Simulation summary

[r2SCAN] perovskite GdTiO3(001) surface, terminated by 2 O, with O beneath: surface energy per unit area = 1.37 J/m²